{"formula": "Pd4Te", "sg": "No. 114", "case": "(110) surface plane, 7.6 Å film", "xc": "GGA-PBEsol", "WF [eV]": 4.6}
{"formula": "nickel bismuthide", "sg": "No. 63", "case": "(100) surface plane, 7.4 Å film", "xc": "HSE", "WF [eV]": 4.2}
{"formula": "Sn5Pd2La4", "sg": "No. 12", "case": "(110) surface plane, 8.6 Å film", "xc": "GGA-PBEsol", "WF [eV]": 3.8}
{"formula": "BiTeSe4", "sg": "No. 10", "case": "atomically thin sheet, 1 layer", "xc": "rVV10", "WF [eV]": 5.9}